First-principles data

When YLu5WO12 (P1) is calculated with r2SCAN+D3(BJ) (remark: doubtful: it includes the strain energy of another functional's geometry), the energy of formation is -3.65 eV/atom.

When KNaTl2I4 (P2/m) is calculated with mBEEF, the energy of formation is -1.23 eV/atom.

We ran DFT-PBEsol on Al4GeSiO10 (Amm2) and found that its energy of formation is -2.74 eV/atom.

We ran MS1 on BeAg2GeS4 (I-42m) and found that its energy of formation is -0.40 eV/atom.

We ran r2SCAN+rVV10 on TiWN2 (I41/amd) (remark: doubtful: it includes the strain energy of another functional's geometry) and found that its energy of formation is -1.00 eV/atom.

We ran PET-OMat-S (machine-learned potential) on Li3ErBi2 (P-3m1) and found that its energy of formation is -0.63 eV/atom.

We ran DFT-r2SCAN on In3Al2NSb4 (R3m) and found that its energy of formation is -0.09 eV/atom.

When K3NbSe4 (I-43m) is calculated with DFT-HSE06, the energy of formation is -1.22 eV/atom.

We ran BLYP on Ba2NF (R-3m) and found that its energy of formation is -2.12 eV/atom.

When NiZnTe (F-43m) is calculated with DFT-HSE06 (remark: doubtful: it includes the strain energy of another functional's geometry), the energy of formation is -0.31 eV/atom.

When Pt2AgAu5 (I4/mmm) is calculated with DFT-r2SCAN, the energy of formation is 0.00 eV/atom.

We ran DFT-r2SCAN on HfZrCSe (R3m) and found that its energy of formation is -1.37 eV/atom.

We ran DFT-r2SCAN on Zr6Ge2Al (P-62m) and found that its energy of formation is -0.61 eV/atom.

We ran PET-OMat-S (machine-learned potential) on K2CsI2Br (Immm) and found that its energy of formation is -1.69 eV/atom.

When Fe2BC (Amm2) is calculated with DFT-PBEsol, the energy of formation is -0.02 eV/atom.

We ran PET-OMat-S (machine-learned potential) on ScCo2Hf (Fm-3m) and found that its energy of formation is -0.40 eV/atom.